Simulation summary

1. InSiS₃ (C2/m): LMBJ CBM effective mass 0.79 m_0
2. Zn₄LaBa (P6/mmm): MACE-MPA-0 (machine-learned potential) volume per atom 26 A^3/atom
3. SrCaLa4C2Sn2 (I4/mmm): HSE06 hybrid DFT K_0 59 GPa
4. Ga₃AgP₂Se₂ (P-4m2): r2SCAN meta-GGA volume per atom 22 A^3/atom